Computed values

* ScTiNiIr (F-43m): r2SCAN meta-GGA imaginary part of the dielectric constant due to interband transitions at 3 eV 14, imaginary part of the dielectric constant due to interband transitions at 5 eV 14
* ScNi2Si2 (P4/nmm): r2SCAN meta-GGA imaginary part of the dielectric constant due to interband transitions at 0.5 eV 36, imaginary part of the dielectric constant due to interband transitions at 0.75 eV 29, imaginary part of the dielectric constant due to interband transitions at 1 eV 26, imaginary part of the dielectric constant due to interband transitions at 1.25 eV 20, imaginary part of the dielectric constant due to interband transitions at 1.5 eV 13, imaginary part of the dielectric constant due to interband transitions at 2 eV 13
* V5P2N (Pbam): r2SCAN meta-GGA imaginary part of the dielectric constant due to interband transitions at 3 eV 16, imaginary part of the dielectric constant due to interband transitions at 5 eV 10
* Sc3Ru2Ga4 (C2/m): r2SCAN meta-GGA imaginary part of the dielectric constant due to interband transitions at 3 eV 17, imaginary part of the dielectric constant due to interband transitions at 5 eV 9.6
* Ti2RhCu (P4/mmm): r2SCAN meta-GGA imaginary part of the dielectric constant due to interband transitions at 0.5 eV 52, imaginary part of the dielectric constant due to interband transitions at 0.75 eV 49, imaginary part of the dielectric constant due to interband transitions at 1 eV 61, imaginary part of the dielectric constant due to interband transitions at 1.25 eV 45, imaginary part of the dielectric constant due to interband transitions at 1.5 eV 27, imaginary part of the dielectric constant due to interband transitions at 2 eV 14
* Sc2RhAl3 (R-3m): r2SCAN meta-GGA imaginary part of the dielectric constant due to interband transitions at 0.5 eV 66, imaginary part of the dielectric constant due to interband transitions at 0.75 eV 47, imaginary part of the dielectric constant due to interband transitions at 1 eV 34, imaginary part of the dielectric constant due to interband transitions at 1.25 eV 30, imaginary part of the dielectric constant due to interband transitions at 1.5 eV 24, imaginary part of the dielectric constant due to interband transitions at 2 eV 15
* PtZnGe (P4/nmm): r2SCAN meta-GGA imaginary part of the dielectric constant due to interband transitions at 3 eV 11, imaginary part of the dielectric constant due to interband transitions at 5 eV 10
* Ir6Ga3Sn2B2 (P-62m): r2SCAN meta-GGA imaginary part of the dielectric constant due to interband transitions at 3 eV 10, imaginary part of the dielectric constant due to interband transitions at 5 eV 10
* DyHg2 (P6/mmm): r2SCAN meta-GGA imaginary part of the dielectric constant due to interband transitions at 3 eV 13, imaginary part of the dielectric constant due to interband transitions at 5 eV 7.9
* ScPd6Sn2 (C2/m): r2SCAN meta-GGA imaginary part of the dielectric constant due to interband transitions at 3 eV 12, imaginary part of the dielectric constant due to interband transitions at 5 eV 7.5
* Sr2Ag9Zn6 (P6/mmm): r2SCAN meta-GGA imaginary part of the dielectric constant due to interband transitions at 0.5 eV 69, imaginary part of the dielectric constant due to interband transitions at 0.75 eV 50, imaginary part of the dielectric constant due to interband transitions at 1 eV 33, imaginary part of the dielectric constant due to interband transitions at 1.25 eV 18, imaginary part of the dielectric constant due to interband transitions at 1.5 eV 12, imaginary part of the dielectric constant due to interband transitions at 2 eV 9.2
* Ni8SiB2 (C2/m): r2SCAN meta-GGA imaginary part of the dielectric constant due to interband transitions at 3 eV 9.4, imaginary part of the dielectric constant due to interband transitions at 5 eV 8.7
* NbPtSe4 (Cm): r²SCAN+rVV10 imaginary part of the dielectric constant due to interband transitions at 0.5 eV 38, imaginary part of the dielectric constant due to interband transitions at 0.75 eV 21, imaginary part of the dielectric constant due to interband transitions at 1 eV 7.8, imaginary part of the dielectric constant due to interband transitions at 1.25 eV 5.5, imaginary part of the dielectric constant due to interband transitions at 1.5 eV 8.3, imaginary part of the dielectric constant due to interband transitions at 2 eV 9.7
* MoGa4 (Im-3m): r2SCAN meta-GGA imaginary part of the dielectric constant due to interband transitions at 3 eV 13, imaginary part of the dielectric constant due to interband transitions at 5 eV 14
* Ca3Cu2Ge2P4 (P-3m1): r²SCAN+rVV10 imaginary part of the dielectric constant due to interband transitions at 3 eV 16, imaginary part of the dielectric constant due to interband transitions at 5 eV 8.8
* Ti3AlC4 (Pm-3m): r2SCAN meta-GGA imaginary part of the dielectric constant due to interband transitions at 3 eV 11, imaginary part of the dielectric constant due to interband transitions at 5 eV 9.5